Computed values

- hydroxylated low-cristobalite SiO2(101) with 4.9 non-geminal silanols per nm², etch step (*O)2SiF2 + HF(g) + NH3(g) → (*O)SiF3 + *OH + NH3(g) (HF breaking the Si-O back bond, with NH3 as the proton's relay; once the site has reacted with 1 HF), in-plane supercell area: 1.63 nm2: transition-state theory on RPBE//r2SCAN+rVV10 (remark: r2SCAN+rVV10 missed its lab check on barriers; a higher saddle may lie on the way; the products lie above the transition state) log10 of the rate constant of crossing the barrier in s⁻¹ (from the adsorbed state, 25 °C) 3.8, log10 of the rate constant of crossing the barrier in s⁻¹ (from the adsorbed state, 250 °C) 7.8, log10 of the rate constant of crossing the barrier in s⁻¹ (from the adsorbed state, 600 °C) 10.0